Simulation summary

According to r2SCAN+rVV10, PbTe3 (No. 139) has a single-crystal elastic constant C11 of 70.8 GPa, a single-crystal elastic constant C12 of 55.3 GPa, a single-crystal elastic constant C13 of 21.6 GPa, a single-crystal elastic constant C33 of 105 GPa, a single-crystal elastic constant C44 of 4.5 GPa and a single-crystal elastic constant C66 of 47.9 GPa.
According to r2SCAN, NaLi6SbO6 (No. 166) has a principal component of the electric field gradient at the sodium site of -0.72 ×10²¹ V/m², a (Vxx − Vyy)/Vzz at the Na site of 0.00, a magnitude of the Na quadrupole coupling constant of 1.81 MHz, a max. NQR freq. (Na) of 0.905 MHz, a principal component of the electric field gradient at the lithium site of 0.20 ×10²¹ V/m² and a (Vxx − Vyy)/Vzz at the Li site of 0.34.
According to r2SCAN, Sr2ZnGa3Al4 (No. 115) has a bulk modulus K of 60 GPa.
According to r2SCAN, LiBrO4·H2O (No. 15) has an avg. Bader vol. (Li) of 3.2 Å3, an avg. Bader vol. (H) of 2.1 Å3, an avg. Bader vol. (Br) of 9.2 Å3 and an avg. Bader vol. (O) of 16.3 Å3.
At the r2SCAN+U level, SrMn(SeO4)2 (R-3) shows a site-resolved magnetic moment (Mn) of 4.30 μB.
According to r2SCAN, Ir4Ga8B (I41/acd) (remark: metallic, and in good metals electrons carry most of the heat) has a B/G ratio of 2.16, a longitudinal wave velocity of 5.05 km s⁻¹, a S-wave velocity VS of 2.70 km s⁻¹, a mean sound velocity vm of 3.02 km s⁻¹, a Debye temperature of 366 K and an amorphous limit of the lattice thermal conductivity of 0.97 W/(m K).
According to r2SCAN, La4Ag2N (P21/m) has a La 5d partial density of states at the Fermi level per eV per La atom of 0.92, a La 4f partial density of states at the Fermi level per eV per La atom of 0.079, an Ag 4d partial density of states at the Fermi level per eV per Ag atom of 0.040 and a N 2p partial density of states at the Fermi level per eV per N atom of 0.076.
According to r2SCAN, Co5Ir (No. 189) has a volume dependence of the magnetic moment, ∂ln m/∂ln V of 0.49 and a bulk modulus B of 249 GPa.